First-principles data

PBE0-D3(BJ)//ωB97X-D3(BJ) run on pre-reaction complex of the gas-phase silylation NiCl2 + Si2Cl6 → Ni(SiCl3)Cl + SiCl4, triplet spin state (remark: not checked against measurements) finished: enthalpy at 298 K relative to the separated reactants = -38.1 kJ/mol
rev-vdW-DF2//r²SCAN+rVV10 run on otherwise H-terminated 3C-SiC(001)-(2×1) surface, reaction C2H2(g) → C2H2* (addition to dangling bonds; one C atom bonds to the bare site) at a bare Si atom, adjacent Si-H group, surface supercell of 1.52 nm² (remark: not checked against measurements) finished: adsorption energy before reaction (negative if bound) = -0.17 eV, reaction energy (from the separated reactants to the product) = -0.92 eV
HSE run on cubic BN, C_{B}, N↑ − N↓ equivalent to 0 μB at q = +1 and 1 μB at q = 0 (remark: one charge is never the lowest (negative U); from an extrapolated curve; such values missed their lab check) finished: relaxation energy (charge 0, from the geometry of charge +1) = 1.92 eV, Huang Rhys factor (charge 0, from the geometry of charge +1) = 23
r²SCAN+rVV10 run on Al-doped m-Hf0.5Zr0.5O2 (P21/c), 12.5 cat% Al, with 3.12% compensating O vacancies, 0% biaxial strain relative to the polar phase's (001) plane, lowest-energy orientation for this phase, one Hf14Zr14Al4O62 SQS cell (remark: not checked against measurements; a more distorted form of the stress-free polar phase is lower) finished: energy relative to the polar Pca21 film = -52.2 meV per formula unit
optB88-vdW//rev-vdW-DF2 run on Ru(dmbd)(CO)3 adsorbed on Ru(10-15) precovered with 1.2 dmbd per nm², 1.69 nm² cell, dmbd: 2,3-dimethylbutadiene (remark: the same calculation in rev-vdW-DF2 missed its lab check on clean surfaces; an adsorbed state may be short-lived; it may split as it lands) finished: change in adsorption energy from the clean surface (positive if weaker) = 0.50 eV
r²SCAN run on zircon-type ZrSiO4, (F_{O} + La_{Zr}) complex, charge state 0 (remark: such values missed their lab check, which had only other elements) finished: initial-state Zr 3d binding-energy shift from the perfect crystal (one atom 3.0 Å from the defect's centre) = 0.27 eV
r²SCAN run on amorphous ternary oxide containing indium and gallium in a mole ratio of 2 to 1, In atom (with a share of the trapped electrons; neighbours O at 2.10, 2.15, 2.24 and 2.41 Å; nearest metal In at 2.81 Å; 2.6 Å from the defect) at interstitial H (charge -1; as a hydroxyl; nearest metals Ga at 2.4 Å, In at 2.5 Å, In at 2.6 Å, In at 2.6 Å and In at 2.9 Å) (remark: such values missed their lab check, which had only other elements; a learned potential made the glass; it may ionize in a larger cell; metals trap two of the electrons, and in HSE06 such forms are almost never as stable as charge +1) finished: quadrupole coupling C_Q of ¹¹⁵In = -321 MHz, field-gradient asymmetry η = 0.65
HSE06 on r²SCAN geometries run on amorphous ternary oxide containing indium and gallium in a mole ratio of 1 to 1, Ga atom (bonded to 4 O at 1.79 to 1.94 Å), no defects, quench #6 (remark: such values missed their lab check; a learned potential made the glass) finished: quadrupole coupling C_Q of ⁷¹Ga = -28.9 MHz
HISS run on Ga-site vacancy close to the SiO2/GaN(1-100) interface, z = 0.6 Å into GaN, with z = 0 at interface 2, site surrounded by 3 N and 1 O nearest neighbours (remark: one site in one model; a metastable level in HSE06; includes a wider rearrangement of the stack; the carrier is trapped on other atoms nearby; not converged with the cell's size; the same calculation in HSE06 missed its lab check) finished: transition level above valence band of GaN (+3/+2) = 1.40 eV, transition level above valence band of GaN (+2/+1) = 1.03 eV
ωB97X-D3(BJ) run on gas-phase protolysis Mo(CH2CHCH2)Cp(CO)2 + CH3CH(CH3)OH → Mo(CH3CH(CH3)O)Cp(CO)2 + CH3CHCH2 finished: activation entropy at 298 K and 1 bar (from separated reactants, singlet path) = -184.2 J/(mol K), zero-point contribution to the activation enthalpy (from separated reactants, singlet path) = -10.6 kJ/mol
PBEsol ΔSCF on r²SCAN+rVV10 geometries run on bare Ta(110) slab, surface Ta atom (bonded to 10 Ta, and to 2 C of the adsorbate; 0.1 Å above the adsorbate-free surface's top heavy atom; one of 2 alike) beside intact adsorbed pyridine, at a coverage of 0.81/nm² (remark: its lab check passed, but had no case like this) finished: core-level Ta 4f7/2 binding energy (from the Fermi level, calibrated to one measured line) = 22.04 eV, core-level Ta 4f7/2 binding-energy shift (relative to the substrate's own line) = 0.47 eV
optB86b-vdW on r²SCAN geometries run on Nb2N in P-31m, Ta_{i} diffusion (remark: not checked against measurements; a lower, disordered structure isn't counted) finished: energy of the true interstitial above the lowest form, where it takes a host atom's site = 0.33 eV
GGA-PBEsol run on Ru substituting for Sc at the coincidence interface of Al3Sc(111) with Ru(0001), areal solute density 1/0.87 nm⁻², commensurate 3:13 surface cells, θ = 16.1°, ε(Ru) = 2.7%, 2.7% (remark: not checked against measurements; an idealized interface, with no sites tried inside the Ru) finished: segregation energy from a substitutional site in bulk Al3Sc (negative if bound) (most stable site) = -1.28 eV
r²SCAN run on β-Ga2O3, (Be_{Ga} + C_{O}) complex, global-minimum configuration found for each charge state (remark: the pair may not be bound; not checked against measurements) finished: relaxation volume (charge -1, Fermi level at the valence band top) = -0.7 Å³, relaxation volume (charge -1, Fermi level at the conduction band bottom) = -7.9 Å³, slope of the formation energy with tensile biaxial strain in the (001) plane (charge -1, Fermi level at the valence band top) = -155 meV/%, slope of the formation energy with tensile strain under uniaxial stress along [100] (charge -1, Fermi level at the valence band top) = -81 meV/%
RPBE ΔSCF on r²SCAN+rVV10 geometries run on bare Mo(110) slab, Ti atom (in Br4Ti; bonded to 4 Br, and to 4 Mo of the surface) of reacted TiBr4 (split into Br2Ti (on Mo) and 2 × Br (on Mo)), at a coverage of 0.89/nm² (remark: its lab check passed, but had no case like this; its calibration, in a metal, may not carry over; other products may be lower; less sure for a transition metal in a compound) finished: core-level Ti 2p3/2 binding energy (from the Fermi level, calibrated to one measured line) = 454.18 eV
PBEsol ΔSCF on r²SCAN+rVV10 geometries run on clean GaN(10-10), Ru atom (bonded to 9 C, and to Ga of the surface) of intact adsorbed RuCp2, at a coverage of 1.01/nm² (remark: its lab check passed, but had no case like this; partly dissociated, with a bond stretched by over 18%; its calibration, in a metal, may not carry over; less sure for a transition metal in a compound) finished: core-level Ru 3d5/2 binding energy (from the vacuum level of the adsorbate-free surface, calibrated to one measured line) = 285.32 eV
ωB97X-D3(BJ) run on transition state for the gas-phase abstraction reaction SiH2I2 + GeH3 → SiH2I + GeH3I, doublet-state reaction finished: Si-I distance (breaking bond) = 2.74 Å, Si-I Mayer bond order (breaking bond) = 0.62, Ge-I distance (forming bond) = 2.65 Å, Ge-I Mayer bond order (forming bond) = 0.77
r²SCAN+rVV10 run on β-Si3N4(0001) with NH2 and NH coverages of 6.0 and 6.0 nm⁻², band of the rock of CH3 bonded to N (the highest in wavenumber of 3 such; 2 modes per cell) at the reacting site after the step N-H* + HfCp(NMe2)3 → N-Hf(C5H5)(NMe2)2* + HNMe2, cell area 1.5 nm² (remark: the product may have lower forms) finished: share of the named motion in the band = 69 %
ωB97M-V/SMD//B3LYP-D4 run on second transition state (TS2) of H3O⁺-assisted hydrolytic cleavage of the Si–N bond in the Si3N4 cluster model SiF3–NHSiH3 in water, 6 further explicit waters, etchant at 1 mol/L, associative path; at this point: H transfer finished: Si-N Wiberg bond order (bond to the leaving group) = 0.74, intrinsic atomic orbital charge on the central Si = 1.97 e, intrinsic atomic orbital charge on the leaving N = -1.18 e
DD-PBE0 on HSE06 geometries run on diamond (C), S_{C}, charge -1, spin 1/2, about C2v symmetry, nucleus: C with 4 C at 1.52 to 1.55 Å, 3.75 Å from the atom with the most spin, mean of 4 alike (remark: probably depends on the cell's size) finished: isotropic ¹³C hyperfine coupling a = 26.0 MHz, axial ¹³C hyperfine coupling b (A∥ = a + 2b) = 1.01 MHz, net spin on the atom (in its Voronoi cell) = 0.012 electrons
HSE run on sinoite (Si2N2O), O_{N}, total magnetic moment 0 μB for q = -1 and 1 μB for q = -2, metastable configuration at q = -2 (remark: one charge is never the lowest (negative U); one charge would lose its carrier to a band; such values missed their lab check) finished: relaxation energy (charge -1, from the geometry of charge -2) = 1.89 eV, Huang Rhys factor (charge -1, from the geometry of charge -2) = 51, effective phonon energy (charge -1, along the -1/-2 configuration coordinate) = 33 meV, effective phonon energy (charge -2, along the -1/-2 configuration coordinate) = 29 meV, emission width at 0 K (hole capture at charge -2) = 0.64 eV
optB88-vdW//rev-vdW-DF2 run on adsorbed Si atom on Ir(100) (remark: the same calculation in rev-vdW-DF2 missed its lab check) finished: formation energy (against SiH4(g) and H2(g)) = -2.31 eV
HSE run on cubic Y2O3 in Ia-3, (Al_{Y} + Ge_{Y}) complex, charge 0, spin 1/2, on the Y site with 6 O at a mean 2.28 Å and the Y site with 6 O at a mean 2.28 Å, about C1 symmetry, nucleus: O with 1 Ge at 1.89 Å and 3 Y at 2.37 to 2.47 Å, 1.89 Å from the atom with the most spin (remark: this charge is never the stable one) finished: principal ¹⁷O hyperfine value (smallest in size) = -47.1 MHz, principal ¹⁷O hyperfine value (middle in size) = -47.1 MHz, principal ¹⁷O hyperfine value (largest in size) = -96.7 MHz, core-polarization part of the isotropic ¹⁷O hyperfine coupling = 12.9 MHz
r²SCAN on PBEsol geometries run on NiSi in Pnma, random distribution of Rh on the Ni sublattice, concentration 6% on the nickel sublattice, 3.1 per 100 sites overall finished: density of states at the Fermi level = 0.25 states/(eV atom)